Simulation summary

Calculations on an O atom (bonded to 3 In and 1 Ga at 1.97 to 2.31 Å) in amorphous InGaZnO4 cooled from the melt at 3 K/ps (defect-free, quenched sample 2) with r2SCAN with semicore states (remark: such values missed their lab check; a learned potential made the glass) yield a nuclear quadrupole coupling constant C_Q of ¹⁷O of -2.27 MHz.